crystal	space group	functional	result
Ag₂KPS₄	I-42m	r2SCAN+rVV10	formation energy -0.59 eV per atom
Ti₄ScN₆(001) surface	Cmcm	RPA, on RPBE's structures	adsorption energy of CO in the RPA -1.45 eV
YCo2Si2	I4/mmm	r2SCAN, from the Fermi surface	mean plasma frequency 4.08 eV
Sn₃Ca₉O₂	P-3m1	r²SCAN	formation energy -1.44 eV per atom